Q: What does rev-vdW-DF2 give for K2TaNbO6 (P4/mmm) (at 2 GPa) (remark: doubtful)?
A: The effective mass of electrons is 0.39 m_0.

Task: estimate the PBEsol result for In4Ga3AlN8 (P-4).
Answer: effective mass of electrons 0.08 m_0

Q: What does PBE give for HfZrGeO6 (P3m1) (remark: doubtful)?
A: The effective mass of electrons is 1.12 m_0.

Task: estimate the PW91 result for tetragonal Na2Mg2CS (#99).
Answer: effective mass of electrons 0.18 m_0

Task: estimate the PBEsol result for ScIn3O6 (R3) (+1.6% biaxial strain in the (0001) plane, other dimensions held).
Answer: effective mass of electrons 0.25 m_0

Task: estimate the PBEsol result for trigonal ScInN2 (#164).
Answer: effective mass of electrons 0.38 m_0

Task: estimate the PBE result for HfTiZr2S8 (C222) (+3% biaxial strain in the (100) plane) (remark: doubtful: the gap is so narrow that the bands may be inverted).
Answer: effective mass of electrons 0.23 m_0

Task: estimate the GLLB-SC result for monoclinic PbGeBr4 (#12) (remark: doubtful).
Answer: effective mass of electrons 0.46 m_0

Task: estimate the PBE result for K3AgCr2O8 (P-3m1) (remark: doubtful).
Answer: effective mass of electrons 3.12 m_0

Q: What does r²SCAN give for monoclinic GaAl2BAs4 (#8) ([100] axis strained uniaxially by +2.4%)?
A: The effective mass of electrons is 0.18 m_0.

Q: What does MS2 give for tetragonal SnGeSe4 (#82) (ε_biax = -0.75% in the (001) plane)?
A: The effective mass of electrons is 0.29 m_0.

Task: estimate the RPBE result for monoclinic InGa2AlO6 (#8).
Answer: effective mass of electrons 0.26 m_0